A substitutional indium dopant in diamond cubic Si [No. 227] (charge 0, spin 1/2, about Cs symmetry, nucleus: Si with 3 Si at 2.33 to 2.35 Å and 1 In at 2.53 Å, 4.13 Å from the atom with the most spin, mean of 2 alike) was studied in HSE06 (remark: the cell is far too small for this state; the isotropic part lacks core polarization), where its Fermi-contact hyperfine coupling a for silicon-29 equals 0.17 MHz and its ²⁹Si anisotropic hyperfine parameter b (with A∥ = a + 2b) equals -3.78 MHz.